According to DFT (r2SCAN), Ga₆NPSb₄ in Pmm2, No. 25 has a crystallographic density Dx of 5.536 g/cc, an average distance from each atom to its closest neighbor of 2.332 Å, a length of lattice vector a of 4.077 Å, a lattice parameter b of 12.29 Å, a c of 5.687 Å and a mean nearest-neighbour distance of Ga of 2.208 Å.

According to DFT (r2SCAN), CuGaSnSe4 in I-4 has a crystallographic density Dx of 5.357 g/cc, an average distance from each atom to its closest neighbor of 2.447 Å, a length of lattice vector a of 5.609 Å, a c of 11.19 Å and a ⟨d⟩ from the Ga site to its 4 NNs of 2.430 Å. In the lab, CuGaSnSe4 (tetragonal) shows a density of 5.42 g/cm³ (calculated from X-ray cell).

At the hybrid DFT (HSE06) level, Ca₃VO₄ in P2/c, No. 13 shows a crystallographic density Dx of 3.853 g/cc, an average distance from each atom to its closest neighbor of 2.279 Å, a length of lattice vector a of 5.695 Å, a lattice parameter b of 6.605 Å, a c of 5.718 Å and a β (conventional cell) of 109.5 degrees.

At the DFT (r2SCAN) level, Hf₄RhZn in P4/mmm, No. 123 shows a crystallographic density Dx of 12.80 g/cc, an average distance from each atom to its closest neighbor of 2.860 Å, a length of lattice vector a of 3.250 Å, a c of 10.84 Å and a ⟨d⟩ from the Zn site to its 12 NNs of 3.014 Å.

According to DFT (r2SCAN), Ta₂PdRu₅Si₄ in I4/mmm, No. 139 has a crystallographic density Dx of 10.98 g/cc, an average distance from each atom to its closest neighbor of 2.517 Å, a length of lattice vector a of 4.109 Å, a c of 19.45 Å, an avg. distance from Ru to its 13 NNs of 2.734 Å and an avg. distance from Pd to its 13 NNs of 2.730 Å.

According to DFT (r2SCAN), Ga₅N₄Sb in Cm, No. 8 has a crystallographic density Dx of 6.286 g/cc, an average distance from each atom to its closest neighbor of 2.032 Å, a length of lattice vector a of 11.36 Å, a lattice parameter b of 3.350 Å, a c of 8.434 Å and a β (conventional cell) of 119.9 degrees.

At the DFT (r2SCAN) level, zinc-blende ZnS ((110)-plane biaxial strain: +2%) shows a crystallographic density Dx of 4.037 g/cc, an average distance from each atom to its closest neighbor of 2.345 Å, a shortest S–X distance (X in the first shell) of 2.345 Å, a longest S–X distance (X = first-shell neighbor) of 2.362 Å and an out-of-plane strain normal to (110) of -1.409 %. In experiments on unstrained ZnS (sphalerite, F-43m), the density is 4.09 g/cm³.

According to DFT (r2SCAN), ordered Sc₀.₂₅Ga₀.₅Al₀.₂₅N in R3̄m, No. 166 has a crystallographic density Dx of 5.756 g/cc, an average distance from each atom to its closest neighbor of 2.109 Å, a length of lattice vector a of 3.020 Å, a c of 29.30 Å and a ⟨d⟩ from the Ga site to its 6 NNs of 2.125 Å.

According to DFT (r2SCAN), Y₂ZrP₃ in I4/mmm, No. 139 has a crystallographic density Dx of 4.725 g/cc, an average distance from each atom to its closest neighbor of 2.717 Å, a length of lattice vector a of 3.919 Å, a c of 16.57 Å and a ⟨d⟩ from the P site to its 6 NNs of 2.768 Å.

At the hybrid DFT (HSE06) level, SrCu2SiSe2Te2 in C2 shows a crystallographic density Dx of 5.180 g/cc, an average distance from each atom to its closest neighbor of 2.512 Å, a length of lattice vector a of 9.398 Å, a lattice parameter b of 8.790 Å, a c of 6.450 Å and a β (conventional cell) of 127.9 degrees.

At the DFT (r2SCAN) level, W in Pm-3n (+1.5% biaxial strain in the (001) plane) shows a crystallographic density Dx of 18.50 g/cc, an average distance from each atom to its closest neighbor of 2.614 Å, a shortest W–X distance (X in the first shell) of 2.509 Å, a longest W–X distance (X = first-shell neighbor) of 3.130 Å and an out-of-plane strain normal to (001) of -0.703 %. In the lab, unstrained W (β (A15), Pm-3n) shows a density of 19 g/cm³.

According to DFT (r2SCAN), In₆BiSb₂Te₂Se in C2/m, No. 12 has a crystallographic density Dx of 7.129 g/cc, an average distance from each atom to its closest neighbor of 2.990 Å, a length of lattice vector a of 13.56 Å, a lattice parameter b of 6.152 Å, a c of 8.664 Å and a β (conventional cell) of 108.0 degrees.

According to DFT (r2SCAN), Sc₂H₂O₂SeS in Pm, No. 6 has a crystallographic density Dx of 3.180 g/cc, an average distance from each atom to its closest neighbor of 1.598 Å, a length of lattice vector a of 6.020 Å, a lattice parameter b of 3.570 Å, a c of 6.041 Å and a β (conventional cell) of 109.1 degrees.

According to DFT (r2SCAN), Li4AgBr5 in R3m has a crystallographic density Dx of 3.407 g/cc, an average distance from each atom to its closest neighbor of 2.542 Å, a length of lattice vector a of 4.181 Å, a c of 51.69 Å and a ⟨d⟩ from the Ag site to its 4 NNs of 2.688 Å.

According to DFT (r2SCAN), Li₂AcBSe₂S₂ in Fmm2, No. 42 has a crystallographic density Dx of 4.829 g/cc, an average distance from each atom to its closest neighbor of 2.262 Å, a length of lattice vector a of 9.008 Å, a lattice parameter b of 9.458 Å, a c of 7.650 Å and a mean nearest-neighbour distance of S of 1.927 Å.

According to r2SCAN+D3(BJ), ZrMo₃S₄Se₂Te₂ in P1, No. 1 has a crystallographic density Dx of 6.051 g/cc, an average distance from each atom to its closest neighbor of 2.494 Å, a length of lattice vector a of 6.576 Å, a lattice parameter b of 6.808 Å, a c of 6.817 Å and an avg. distance from Mo to its 6 NNs of 2.535 Å.

According to DFT (r2SCAN), LaAg₄Ga₂ in I4/mmm, No. 139 has a crystallographic density Dx of 8.667 g/cc, an average distance from each atom to its closest neighbor of 2.790 Å, a length of lattice vector a of 7.071 Å, a c of 5.439 Å and a ⟨d⟩ from the Ga site to its 10 NNs of 2.863 Å.

At the DFT (r2SCAN) level, Y₂Se₂Te in Immm, No. 71 shows a crystallographic density Dx of 4.776 g/cc, an average distance from each atom to its closest neighbor of 2.892 Å, a length of lattice vector a of 4.246 Å, a lattice parameter b of 5.644 Å, a c of 13.45 Å and a ⟨d⟩ from the Y site to its 6 NNs of 2.924 Å.

According to DFT (r2SCAN), ScGa₄AlSb₆ in P3m1, No. 156 has a crystallographic density Dx of 4.977 g/cc, an average distance from each atom to its closest neighbor of 2.675 Å, a length of lattice vector a of 4.366 Å, a c of 21.85 Å and a ⟨d⟩ from the Sc site to its 4 NNs of 2.829 Å.

According to DFT (r2SCAN), TiCr5 in C2/m has a crystallographic density Dx of 7.093 g/cc, an average distance from each atom to its closest neighbor of 2.465 Å, a length of lattice vector a of 8.675 Å, a lattice parameter b of 4.064 Å, a c of 4.987 Å and a β (conventional cell) of 124.9 degrees.

According to DFT (r2SCAN), Ag2CdSiSe4 in I-42m has a crystallographic density Dx of 5.425 g/cc, an average distance from each atom to its closest neighbor of 2.430 Å, a length of lattice vector a of 5.833 Å, a c of 12.09 Å and a ⟨d⟩ from the Si site to its 4 NNs of 2.294 Å.

According to r2SCAN+rVV10, Mo2Pt2Se7Te in P3m1 (remark: doubtful: a missing or small moment may come from starting with too little spin, or none) has a crystallographic density Dx of 7.887 g/cc, an average distance from each atom to its closest neighbor of 2.549 Å, a length of lattice vector a of 3.588 Å, a c of 23.84 Å and a ⟨d⟩ from the Mo site to its 6 NNs of 2.581 Å.

At the hybrid DFT (HSE06) level, Cd₃In₂GaP₃Se₃ in Cm, No. 8 shows a crystallographic density Dx of 5.119 g/cc, an average distance from each atom to its closest neighbor of 2.509 Å, a length of lattice vector a of 7.207 Å, a lattice parameter b of 12.49 Å, a c of 7.367 Å and a β (conventional cell) of 109.0 degrees.

According to DFT (r2SCAN), BaAuGaGe2 in I-4m2 has a crystallographic density Dx of 8.003 g/cc, an average distance from each atom to its closest neighbor of 2.810 Å, a length of lattice vector a of 4.663 Å, a c of 10.48 Å and a ⟨d⟩ from the Au site to its 4 NNs of 2.682 Å.

At the DFT (r2SCAN) level, CaGeO2S in P4mm shows a crystallographic density Dx of 3.965 g/cc, an average distance from each atom to its closest neighbor of 2.058 Å, a length of lattice vector a of 3.632 Å, a c of 5.611 Å and a ⟨d⟩ from the Ge site to its 4 NNs of 1.919 Å.

According to DFT (r2SCAN), Ba₂LuPO₆ in Fm3̄m, No. 225 has a crystallographic density Dx of 7.590 g/cc, an average distance from each atom to its closest neighbor of 2.017 Å, a length of lattice vector a of 7.961 Å and a ⟨d⟩ from the P site to its 6 NNs of 1.756 Å.

According to DFT (r2SCAN), famatinite-type In₀.₇₅Ga₀.₂₅As in I4̄2m, No. 121 has a crystallographic density Dx of 5.498 g/cc, an average distance from each atom to its closest neighbor of 2.535 Å, a length of lattice vector a of 6.000 Å, a c of 11.98 Å and a ⟨d⟩ from the As site to its 4 NNs of 2.599 Å.

At the DFT (r2SCAN) level, ordered Hg₀.₂Zn₀.₈Te in P3m1, No. 156 shows a crystallographic density Dx of 6.110 g/cc, an average distance from each atom to its closest neighbor of 2.667 Å, a length of lattice vector a of 4.371 Å, a c of 36.14 Å and a ⟨d⟩ from the Hg site to its 4 NNs of 2.794 Å.

At the hybrid DFT (HSE06) level, InAlO₃ in P2₁/m, No. 11 shows a crystallographic density Dx of 5.066 g/cc, an average distance from each atom to its closest neighbor of 1.866 Å, a length of lattice vector a of 5.233 Å, a lattice parameter b of 3.290 Å, a c of 7.561 Å and a β (conventional cell) of 107.1 degrees.

According to DFT (PBEsol), CsO₂Cl in C2/c, No. 15 (remark: doubtful) has a crystallographic density Dx of 3.072 g/cc, a length of lattice vector a of 7.438 Å, a lattice parameter b of 7.659 Å, a c of 8.041 Å and a β (conventional cell) of 109.0 degrees.

At the DFT (r2SCAN) level, AgCu₆Ge in P6̄m2, No. 187 shows a crystallographic density Dx of 9.232 g/cc, an average distance from each atom to its closest neighbor of 2.570 Å, a length of lattice vector a of 5.229 Å, a c of 4.268 Å and a ⟨d⟩ from the Ag site to its 12 NNs of 2.629 Å.

At the DFT (PBEsol) level, Bi₅SbO₈S in P1, No. 1 shows a crystallographic density Dx of 8.261 g/cc, an average distance from each atom to its closest neighbor of 2.162 Å, a length of lattice vector a of 6.757 Å, a lattice parameter b of 6.760 Å, a c of 7.744 Å and an avg. distance from Bi to its 5 NNs of 2.358 Å.